formula  space group  functional  density [g/cm³]
rhombohedral KCoAsO4  R-3, no. 148  r²SCAN+U+rVV10  3.78